First-principles data

[r²SCAN] amorphous indium gallium oxide with an atomic In:Ga ratio of 2:1, In atom (bonded to 5 O; 3.94 Å from the defect) at an O vacancy (charge 0; the missing O was bonded to 2 In and 1 Ga; nearest metals In at 1.7 Å, In at 1.9 Å, Ga at 2.0 Å, In at 3.6 Å and In at 3.8 Å) (remark: such values missed their lab check, which had only other elements; a learned potential made the glass): C_Q(¹¹⁵In) = 322 MHz, electric field gradient asymmetry parameter = 0.82